Calculated properties

ligand-transfer intermediate in the gas-phase reaction Ti(CH$_3$)Cl$_3$ + AlH(CH$_3$)$_2$ → TiHCl$_3$ + Al(CH$_3$)$_3$, S = 0, new bonds formed and old bonds not yet broken; ωB97X-D3(BJ); Ti–C distance (bond broken in the reaction) 2.20 Å; titanium-carbon bond order from Mayer analysis for the bond that the reaction breaks 0.79; Al–H distance (bond broken in the reaction) 1.66 Å; aluminum-hydrogen bond order from Mayer analysis for the bond that the reaction breaks 0.43; d(Ti–H) for the bond formed by the reaction 1.81 Å; Mayer bond order of the new Ti–H bond made by the reaction 0.51